Computed values

When Ru on Hf's site in a stack of amorphous HfO2 between Ru(0001) electrodes (interface 1, a-HfO2 side, 8.5 Å from the electrode's surface plane, site bonded to 7 O, 10.5×10¹³ /cm²) is calculated with LAK (remark: one site in one model; another charge is nearly as low), the charge state at the electrode's Fermi level is -1 e, the number of Bader electrons that the electrode gains from the defect is -0.39 and the Bader charge of the Ru atom is 1.57 e. When N replacing O in a stack of amorphous HfO2 and amorphous SiO2 between TiN(001) electrodes, O excess 1.7 nm⁻² (7.2 Å from the electrode's outer plane at interface 1 (with the amorphous HfO2), in the amorphous HfO2, at a site bonded to 3 Hf, 8.6×10¹³ per cm²) is calculated with LAK (remark: one site in one model; the charge is unsure), the charge state at the electrode's Fermi level is -1 e. We ran HSE on Cl-substituted O site in an a-HfO2 layer stack contacted by TiN(001) electrodes (interface 1, a-HfO2 side, 8.5 Å from the electrode's surface plane, site bonded to 3 Hf, 8.6×10¹³ /cm²) (remark: one site in one model) and found that its charge state at the electrode's Fermi level is 1 e, its number of Bader electrons that the electrode gains from the defect is 0.48, its length of the Cl atom's shortest bond, to Hf is 2.560 Å and its Bader charge of the Cl atom is -0.72 e.